Computed values

chalcopyrite CuBSe2 (I-42d), Ga substituting for Cu, 1 in 8 by MACE-MPA-0+D3(BJ) (machine-learned potential) -> substitution energy 0.67 eV